| Crystal | Functional | Remark | Wetting energy per atom for monolayer 1 (relative to unstrained bulk metal, negative if wetting is favorable) [eV] | Layer-resolved formation energy per atom, ML 2, relative to unstrained bulk metal [eV] | Layer-resolved formation energy per atom, ML 3, relative to unstrained bulk metal [eV] | Areal energy cost of depositing the first monolayer from the bulk metal (negative if favorable) [J/m^2] | Binding energy per atom of the first monolayer relative to free atoms (positive = bound) [eV] | Energy per atom for the first ML to go subsurface, under the outermost substrate layer [eV] |
|---|---|---|---|---|---|---|---|---|
| epitaxial Ta strained to the in-plane lattice of Pt(111) | r2SCAN+rVV10 | this method missed its lab check on wetting; the slab's magnetism may be an artefact | -0.05 | -0.02 | 0.27 | -0.11 | 8.35 | -1.46 |